Computed values

Compound & Symmetry & Case & Method & Remark & Result \\
\hline
Sc4TiN5 & I4/mmm & - & r2SCAN & - & net spin moment 0.0 μB/atom \\
sulphotsumoite (Bi$_{3}$Te$_{2}$S) & - & - & HSE06 with spin-orbit coupling & - & Δk$_{W}$ of the Weyl points nearest E$_{F}$ (HSE06) 0.00 Å⁻¹; base-10 logarithm of the electron carrier concentration per cubic centimeter at 300 K, calculated with the HSE06 hybrid functional 19.3 \\
Mn2 O4 Ti1 & P4$_{3}$22 & temperature: 300, mass of: Ti, mass: 200.0 & Boltzmann equation in r2SCAN+U, with Ti's mass set to 200 & without scattering by spins & r2SCAN+U phonon thermal conductivity in the b direction at 300 K from the Boltzmann transport equation with one element's atomic mass changed 5.46 W/(m·K); κ$_{L}$ along c at 300 K (r2SCAN+U BTE, modified mass for one element) 5.98 W/(m·K) \\
Ca1 Mg2 P2 & P$\bar{3}$m1 & - & HSE06 & - & net spin moment 0.0 μB/atom \\
N4 Sc5 Zr1 & C2/m & - & r2SCAN, with independent particles & - & k$_{film}$(248 nm) 1.24; optical constant n of the film at a wavelength of 248 nm 2.36 \\
Mg3TaRh4 & Pmmm & - & r2SCAN & - & average volume per atom 15 Å³ per atom \\
Pd2 Sb1 Te1 & P$\bar{6}$m2 & - & r2SCAN & - & square root of the Fermi-surface average of v_F² 7.14 10⁵ m/s; ω$_{p}$,a 5.63 eV; unscreened plasma frequency along b 5.63 eV; c-axis plasma frequency 5.34 eV \\
SrGe2O5 & Pbam & - & r2SCAN & - & bulk modulus K 160 GPa \\
Au1 Cd1 Cu1 Se4 Si1 & I$\bar{4}$ & - & r2SCAN & - & ρ$_{calc}$ 6.28 g/cm3; decomposition energy (negative if stable) 74 meV/atom; cohesive energy 3.27 eV/atom \\
Ca1 Fe1 O4 & P2/c & - & r2SCAN & - & net spin moment 0.0 μB/atom \\
Bi1 La1 O3(11$\bar{2}$0) surface & R3c & - & r2SCAN & - & surface energy σ 0.6 J/m^2 \\
Y4ZnTe3 & Cmmm & - & r2SCAN+rVV10, from the optical spectrum & - & free-carrier plasma frequency ω$_{p}$ 2.48 eV \\
Hg2Zn2TeS3 & C2 & - & r2SCAN+rVV10 & - & ρ$_{calc}$ 6.48 g/cm3; decomposition energy (negative if stable) 88 meV/atom; cohesive energy 2.57 eV/atom \\
Ba2 Cd3 In1 & Cm & - & r2SCAN+rVV10 & - & ρ$_{calc}$ 6.40 g/cm3; decomposition energy (negative if stable) 3 meV/atom; cohesive energy 2.29 eV/atom; Fermi-level density of states 0.63 per eV per atom \\
Li1 Nb1 O2 & P6$_{3}$/mmc & temperature: 300 & PBEsol & - & largest eigenvalue of the κ$_{l}$ tensor at 300 K (Peierls–Boltzmann equation, DFT-PBEsol) 29.57 W/(m·K); PBEsol-BTE mean phonon thermal conductivity at 300 K neglecting phonon-isotope scattering 21.72 W/(m·K); PBEsol-BTE ratio of four-phonon to total scattering for heat-transporting modes at T = 300 K 14.9 %; thermal-conductivity-weighted median phonon mean free path Λ$_{50}$ at 300 K (Boltzmann transport, PBEsol) 23.3 nm; a-axis lattice thermal conductivity at 300 K (BTE, PBEsol) 29.57 W/(m·K); lattice thermal conductivity along the b axis at 300 K from the Boltzmann transport equation with PBEsol 29.57 W/(m·K) \\
BaZn2O3 & Immm & - & HSEsol & - & average volume per atom 13 Å³ per atom \\